Calculated properties

According to binary-encounter-Bethe (BEB) theory on Hartree-Fock orbitals with an ωB97M-V threshold, gaseous AlCl2(OH2) (name: aquadichloroaluminium) (remark: not checked against measurements) has an electron-impact total ionization cross section (TICS) at 50 eV of 11.1 Å², an electron-impact total ionization cross section (TICS) at 70 eV of 11.5 Å², an electron-impact total ionization cross section (TICS) at 100 eV of 11.0 Å², an electron-impact total ionization cross section (TICS) at 200 eV of 8.46 Å², an electron-impact total ionization cross section (TICS) at 500 eV of 4.86 Å² and an electron-impact total ionization cross section (TICS) at 1000 eV of 2.92 Å².

At the binary-encounter-Bethe (BEB) theory on Hartree-Fock orbitals with an ωB97M-V threshold level, gaseous MeCp (name: methylcyclopentadienyl radical) (remark: not checked against measurements; its ionization threshold is unsure) shows an electron-impact total ionization cross section (TICS) at 50 eV of 12.7 Å², an electron-impact total ionization cross section (TICS) at 70 eV of 13.4 Å², an electron-impact total ionization cross section (TICS) at 100 eV of 13.0 Å², an electron-impact total ionization cross section (TICS) at 200 eV of 10.3 Å², an electron-impact total ionization cross section (TICS) at 500 eV of 6.02 Å² and an electron-impact total ionization cross section (TICS) at 1000 eV of 3.65 Å².

According to binary-encounter-Bethe (BEB) theory on Hartree-Fock orbitals with an ωB97M-V threshold, gaseous GaH(OtBu) (name: (tert-butoxo)hydridogallium) (remark: not checked against measurements) has an electron-impact total ionization cross section (TICS) at 50 eV of 14.1 Å², an electron-impact total ionization cross section (TICS) at 70 eV of 15.2 Å², an electron-impact total ionization cross section (TICS) at 100 eV of 14.9 Å², an electron-impact total ionization cross section (TICS) at 200 eV of 12.1 Å², an electron-impact total ionization cross section (TICS) at 500 eV of 7.37 Å² and an electron-impact total ionization cross section (TICS) at 1000 eV of 4.57 Å².

At the binary-encounter-Bethe (BEB) theory on Hartree-Fock orbitals with an ωB97M-V threshold level, gaseous HfS (name: hafnium monosulfide) (remark: not checked against measurements; Hartree-Fock's electronic state may differ from DFT's) shows an electron-impact total ionization cross section (TICS) at 50 eV of 10.2 Å², an electron-impact total ionization cross section (TICS) at 70 eV of 9.87 Å², an electron-impact total ionization cross section (TICS) at 100 eV of 8.96 Å², an electron-impact total ionization cross section (TICS) at 200 eV of 6.52 Å², an electron-impact total ionization cross section (TICS) at 500 eV of 3.60 Å² and an electron-impact total ionization cross section (TICS) at 1000 eV of 2.13 Å².